Calculated properties

crystal & case & functional & remark & energy relative to the polar o-phase (Pca2_1) [meV per formula unit] \\
\hline
antipolar o-HfO$_2$ (Pbca) with 3.12% of cation sites occupied by Lu and 3.12% by Ta & stress-free, one quasi-random Hf30LuTaO64 cell & r2SCAN+rVV10 & not checked against measurements & -20.0 \\
antipolar Pbca Hf$_{0.5}$Zr$_{0.5}$O$_2$ co-doped with 12.5% Al and 6.25% Si on the cation sublattice and charge-compensated by 3.12% vacancies on the O sublattice & stress-free, one quasi-random Hf13Zr13Al4Si2O62 cell & LDA & not checked against measurements; the polar phase is strongly distorted & -21.6 \\
HfO$_2$ in the tetragonal P42/nmc structure with Cd replacing 3.12% of the cations, charge-balanced by vacancies on 1.56% of the O sites & stress-free, one quasi-random Hf31CdO63 cell & r2SCAN+rVV10 & this method missed its lab check & 61.4 \\
ZrO$_2$:La (6.25 cat%) in the monoclinic P21/c phase with compensating V_O on 1.56% of sites & stress-free, one quasi-random Zr30La2O63 cell & PBEsol & not checked against measurements & -26.5 \\
tetragonal P42/nmc Hf$_{0.5}$Zr$_{0.5}$O$_2$ with Ce substituting 12.5% of the cations & stress-free, one quasi-random Hf14Zr14Ce4O64 cell & PBEsol & the same calculation in r2SCAN+rVV10 missed its lab check & 25.4 \\
monoclinic (P21/c) ZrO2 with Y on 12.5% of the cation sites, Ti on 6.25% of the cation sites and compensating vacancies on 3.12% of the O sites & stress-free, one quasi-random Zr26Y4Ti2O62 cell & LDA & not checked against measurements; the polar phase is strongly distorted & -10.6 \\
Ti-substituted HfO$_2$ (monoclinic, P21/c) with a Ti cation fraction of 6.25% & stress-free, one quasi-random Hf30Ti2O64 cell & r2SCAN+rVV10 & not checked against measurements & -48.3 \\
antipolar orthorhombic (Pbca) ZrO$_2$ doped with 3.12 cat.% Co, charge-compensated by oxygen vacancies on 1.56% of the O sites & stress-free, one quasi-random Zr31CoO63 cell & PBEsol & not checked against measurements & -8.0 \\
antipolar Pbca HfO$_2$ co-doped with 6.25% La and 6.25% Al on the cation sublattice and charge-compensated by 3.12% vacancies on the O sublattice & stress-free, one quasi-random Hf28La2Al2O62 cell & PBEsol & not checked against measurements; the polar phase is strongly distorted & -6.0 \\
non-polar orthorhombic (Pbcn) Hf0.5Zr0.5O2 with Y on 6.25% of the cation sites and F on 3.12% of the anion sites & stress-free, one quasi-random Hf15Zr15Y2O62F2 cell & r2SCAN & not checked against measurements & 58.8 \\
Hf$_{0.5}$Zr$_{0.5}$O$_2$ in the tetragonal P42/nmc structure with Al replacing 18.8% of the cations, charge-balanced by vacancies on 4.69% of the O sites & stress-free, one quasi-random Hf13Zr13Al6O61 cell & HSE06 on r2SCAN+rVV10 geometries & the same calculation in r2SCAN+rVV10 missed its lab check; the tetragonal cell is distorted, and is tetragonal only on average & -69.9 \\
aluminum- and tantalum-codoped HfO$_2$, space group Pbcn (No. 60), cation-site fractions 6.25% Al and 6.25% Ta & stress-free, one quasi-random Hf28Al2Ta2O64 cell & HSE06 on r2SCAN+rVV10 geometries & not checked against measurements & -36.0 \\
O-deficient antipolar orthorhombic (Pbca) Hf$_{0.25}$Zr$_{0.75}$O$_2$ with 4.69% of the O sites vacant, uncompensated & stress-free, one quasi-random Zr24Hf8O61 cell & HSE06 on r2SCAN+rVV10 geometries & not checked against measurements & -12.9 \\
Ga-Ta co-doped m-Hf$_{0.5}$Zr$_{0.5}$O$_2$ (P21/c), 3.12 cat% Ga and 3.12 cat% Ta & stress-free, one quasi-random Hf15Zr15GaTaO64 cell & HSE06 on r2SCAN+rVV10 geometries & not checked against measurements & -65.3 \\
HfO$_2$:Mg (3.12 cat%) in the monoclinic P21/c phase with compensating V_O on 1.56% of sites & stress-free, one quasi-random Hf31MgO63 cell & r2SCAN & not checked against measurements & -62.0 \\
tetragonal (P42/nmc) ZrO$_2$ co-doped with 6.25 at.% In and 6.25 at.% Nb (cation basis) & stress-free, one quasi-random Zr28In2Nb2O64 cell & HSE06 on r2SCAN+rVV10 geometries & the same calculation in r2SCAN+rVV10 missed its lab check & 29.4 \\
monoclinic (P21/c) HfO2 with Al on 12.5% of the cation sites and compensating vacancies on 3.12% of the O sites, with the dopants clustered on neighbouring sites & stress-free, Hf28Al4O62 cell & HSE06 on r2SCAN+rVV10 geometries & not checked against measurements & -52.2 \\
antipolar orthorhombic (Pbca) HfO$_2$ doped with 12.5 cat.% Sm, charge-compensated by oxygen vacancies on 3.12% of the O sites & stress-free, one quasi-random Hf28Sm4O62 cell & r2SCAN+rVV10 & not checked against measurements & -5.6 \\
gallium- and tantalum-codoped Hf$_{0.5}$Zr$_{0.5}$O$_2$, space group Pbcn (No. 60), cation-site fractions 6.25% Ga and 6.25% Ta & stress-free, one quasi-random Hf14Zr14Ga2Ta2O64 cell & HSE06 on r2SCAN+rVV10 geometries & not checked against measurements & -6.3 \\
tetragonal (P42/nmc) ZrO$_2$ co-doped with Y on 12.5% and Ce on 6.25% of the cation sites, with compensating vacancies on 3.12% of the O sites & stress-free, one quasi-random Zr26Y4Ce2O62 cell & PBEsol & the same calculation in r2SCAN+rVV10 missed its lab check; the polar phase is strongly distorted & -34.8 \\
tetragonal (P42/nmc) HfO$_2$ co-doped with 3.12 at.% Al and 3.12 at.% Nb (cation basis) & stress-free, one quasi-random Hf30AlNbO64 cell & HSE06 on r2SCAN+rVV10 geometries & the same calculation in r2SCAN+rVV10 missed its lab check & 46.3 \\
monoclinic Hf$_{0.5}$Zr$_{0.5}$O$_2$ (P21/c) missing 1.56% of its O atoms, with the resulting vacancies uncompensated & stress-free, one quasi-random Hf16Zr16O63 cell & PBEsol & not checked against measurements & -50.1 \\
ZrO$_2$:Sr (9.38 cat%) in the monoclinic P21/c phase with compensating V_O on 4.69% of sites & stress-free, one quasi-random Zr29Sr3O61 cell & r2SCAN & not checked against measurements & -23.3 \\
antipolar orthorhombic (Pbca) Hf$_{0.5}$Zr$_{0.5}$O$_2$ doped with 6.25 cat.% Sb, charge-compensated by oxygen vacancies on 1.56% of the O sites & stress-free, one quasi-random Hf15Zr15Sb2O63 cell & LDA & not checked against measurements & -7.2 \\
N-doped m-ZrO$_2$ (P21/c), 3.12% of anion sites substituted, with 1.56% compensating O vacancies & stress-free, Zr32O61N2 cell & r2SCAN+rVV10 & not checked against measurements & -40.9 \\
antipolar orthorhombic (Pbca) Hf$_{0.5}$Zr$_{0.5}$O$_2$ doped with 9.38 cat.% Mn, charge-compensated by oxygen vacancies on 4.69% of the O sites & stress-free, one quasi-random Zr15Hf14Mn3O61 cell & HSE06 on r2SCAN+rVV10 geometries & not checked against measurements & -10.1 \\
orthorhombic HfO$_2$ (Pbcn, nonpolar) doped with 3.12 cation% Ta and 1.56 anion% N & stress-free, one quasi-random Hf31TaO63N cell & LDA & not checked against measurements & 119.0 \\
tetragonal (P42/nmc) HfO$_2$ co-doped with La on 3.12% and Sc on 3.12% of the cation sites, with compensating vacancies on 1.56% of the O sites & stress-free, one quasi-random Hf30LaScO63 cell & PBEsol & the same calculation in r2SCAN+rVV10 missed its lab check; the tetragonal cell is distorted, and is tetragonal only on average & 29.0 \\
monoclinic (P21/c) ZrO2 with Ti on 12.5% of the cation sites & stress-free, one quasi-random Zr28Ti4O64 cell & HSE06 on r2SCAN+rVV10 geometries & not checked against measurements & -63.6 \\
antipolar o-ZrO$_2$ (Pbca) with 3.12% of cation sites occupied by Y and 3.12% by Nb & stress-free, one quasi-random Zr30YNbO64 cell & PBEsol & not checked against measurements & -11.4 \\
Ni-doped orthorhombic Pbcn HfO$_2$ with 6.25% of cation sites doped and charge-compensating O vacancies on 3.12% of O sites & stress-free, one quasi-random Hf30Ni2O62 cell & r2SCAN+rVV10 & not checked against measurements & 88.0 \\
Sm-doped orthorhombic Pbcn HfO$_2$ with 6.25% of cation sites doped and charge-compensating O vacancies on 1.56% of O sites & stress-free, one quasi-random Hf30Sm2O63 cell & r2SCAN+rVV10 & not checked against measurements & 90.3 \\